{"compound": "SrAg6F8", "space_group": "R-3, #148", "method": "r2SCAN with spin–orbit coupling", "remark": "The undoped crystal's own electrons and holes change the coefficient by 10 μV/K or more up to 10¹⁸ per cm³ at 600 K and up to 10¹⁹ at 900 K, and the second set's often at heavier doping and lower temperature too. Those values, of which some even have their sign reversed, hang on the gap, and on giving electrons and holes the same relaxation time. r2SCAN usually makes a gap too narrow. HSE06 gives these bands a gap of 2.39 eV; The holes are so heavy that they may hop rather than move in bands, which the calculation assumes", "intrinsic carrier concentration n_i at T = 900 K [cm^-3]": 5.2e+17}
{"compound": "BiAs3S6", "space_group": "P2_1/m, #11", "method": "HSE06 with spin–orbit coupling", "intrinsic carrier concentration n_i at T = 600 K [cm^-3]": 7.2e+14, "intrinsic carrier concentration n_i at T = 900 K [cm^-3]": 8.1e+16}
{"compound": "Ag2In2SiS6", "space_group": "Cc, #9", "method": "r2SCAN with spin–orbit coupling", "intrinsic carrier concentration n_i at T = 900 K [cm^-3]": 8.8e+15}
{"compound": "Li2Si", "space_group": "R-3m, #166", "method": "r2SCAN with spin–orbit coupling", "remark": "The undoped crystal's own electrons and holes change the coefficient by 10 μV/K or more up to 10²¹ per cm³ at 300 K, up to 10²¹ at 600 K and up to 10²¹ at 900 K, and the second set's often at heavier doping and lower temperature too. Those values, of which some even have their sign reversed, hang on the overlap, and on giving electrons and holes the same relaxation time. r2SCAN can close a real gap. HSE06 gives these bands no gap", "intrinsic carrier concentration n_i at T = 300 K [cm^-3]": 4e+21, "intrinsic carrier concentration n_i at T = 600 K [cm^-3]": 4e+21, "intrinsic carrier concentration n_i at T = 900 K [cm^-3]": 4e+21}
{"compound": "PtAsP", "space_group": "P2_13, #198", "method": "HSE06 with spin–orbit coupling", "intrinsic carrier concentration n_i at T = 600 K [cm^-3]": 1.1e+15, "intrinsic carrier concentration n_i at T = 900 K [cm^-3]": 1e+17}
{"compound": "Hg2ZnS3", "space_group": "Cmc21", "method": "HSE06 with spin–orbit coupling", "intrinsic carrier concentration n_i at T = 900 K [cm^-3]": 1.2e+16}
{"compound": "NaSmTe2", "space_group": "R-3m, #166", "method": "r2SCAN with spin–orbit coupling", "remark": "The undoped crystal's own electrons and holes change the coefficient by 10 μV/K or more up to 10¹⁸ per cm³ at 900 K, and the second set's often at heavier doping and lower temperature too. Those values hang on the gap, and on giving electrons and holes the same relaxation time. r2SCAN usually makes a gap too narrow. In the DFT code and without spin-orbit coupling, HSE06 gives these bands a gap of 1.72 eV", "intrinsic carrier concentration n_i at T = 600 K [cm^-3]": 1.4e+15, "intrinsic carrier concentration n_i at T = 900 K [cm^-3]": 1e+17}
{"compound": "BaNiC2", "space_group": "Amm2, #38", "method": "r2SCAN with spin–orbit coupling", "remark": "The undoped crystal's own electrons and holes change the coefficient by 10 μV/K or more up to 10¹⁸ per cm³ at 300 K, up to 10²⁰ at 600 K and up to 10²⁰ at 900 K, and the second set's often at heavier doping and lower temperature too. Those values, of which some even have their sign reversed, hang on the gap, and on giving electrons and holes the same relaxation time. r2SCAN usually makes a gap too narrow. HSE06 gives these bands a gap of 0.77 eV", "intrinsic carrier concentration n_i at T = 300 K [cm^-3]": 1e+17, "intrinsic carrier concentration n_i at T = 600 K [cm^-3]": 9.6e+18, "intrinsic carrier concentration n_i at T = 900 K [cm^-3]": 5.9e+19}
{"compound": "Rh2Se3", "space_group": "Pbcn", "method": "r2SCAN with spin–orbit coupling", "remark": "The undoped crystal's own electrons and holes change the coefficient by 10 μV/K or more up to 10²⁰ per cm³ at 300 K, up to 10²⁰ at 600 K and up to 10²¹ at 900 K, and the second set's often at heavier doping and lower temperature too. Those values, of which some even have their sign reversed, hang on the overlap, and on giving electrons and holes the same relaxation time. r2SCAN can close a real gap. HSE06 gives these bands a gap of 0.20 eV", "intrinsic carrier concentration n_i at T = 300 K [cm^-3]": 7.1e+19, "intrinsic carrier concentration n_i at T = 600 K [cm^-3]": 1.6e+20, "intrinsic carrier concentration n_i at T = 900 K [cm^-3]": 2.9e+20}
{"compound": "Bi2Se3", "space_group": "C2/m", "method": "HSE06 with spin–orbit coupling", "intrinsic carrier concentration n_i at T = 300 K [cm^-3]": 2.1e+14, "intrinsic carrier concentration n_i at T = 600 K [cm^-3]": 1.8e+17, "intrinsic carrier concentration n_i at T = 900 K [cm^-3]": 2.4e+18}
{"compound": "Cd5Te4S", "space_group": "R3m, #160", "method": "HSE06 with spin–orbit coupling", "intrinsic carrier concentration n_i at T = 600 K [cm^-3]": 2.7e+15, "intrinsic carrier concentration n_i at T = 900 K [cm^-3]": 8.6e+16}
{"compound": "TiSn2O4", "space_group": "P4_2/mbc, #135", "method": "r2SCAN with spin–orbit coupling", "remark": "The undoped crystal's own electrons and holes change the coefficient by 10 μV/K or more up to 10¹⁸ per cm³ at 900 K, and the second set's often at heavier doping and lower temperature too. Those values hang on the gap, and on giving electrons and holes the same relaxation time. r2SCAN usually makes a gap too narrow", "intrinsic carrier concentration n_i at T = 600 K [cm^-3]": 2.4e+15, "intrinsic carrier concentration n_i at T = 900 K [cm^-3]": 2.5e+17}
{"compound": "ScPSe4", "space_group": "P-1, #2", "method": "HSE06 with spin–orbit coupling", "intrinsic carrier concentration n_i at T = 900 K [cm^-3]": 5.4e+15}
{"compound": "zincblende AlAs", "space_group": "F-43m, #216", "method": "r2SCAN with spin–orbit coupling", "intrinsic carrier concentration n_i at T = 900 K [cm^-3]": 2e+15}
{"compound": "BaMg2Sb2", "space_group": "P-3m1", "method": "r2SCAN with spin–orbit coupling", "remark": "The undoped crystal's own electrons and holes change the coefficient by 10 μV/K or more up to 10¹⁸ per cm³ at 900 K, and the second set's often at heavier doping and lower temperature too. Those values hang on the gap, and on giving electrons and holes the same relaxation time. r2SCAN usually makes a gap too narrow. HSE06 gives these bands a gap of 1.14 eV", "intrinsic carrier concentration n_i at T = 600 K [cm^-3]": 4e+15, "intrinsic carrier concentration n_i at T = 900 K [cm^-3]": 2e+17}
{"compound": "HgZnS2", "space_group": "I-42d, #122", "method": "HSE06 with spin–orbit coupling", "intrinsic carrier concentration n_i at T = 900 K [cm^-3]": 1.3e+15}